With DFT-r2SCAN, we obtain for GaMg6Li5Na4Sb8O32 [I-4] a total magnetic moment per atom of 0.0 μB per atom.